SbCl3F2 [I-4] by r2SCAN+rVV10 → hole mass (in the ab plane) 40 m_e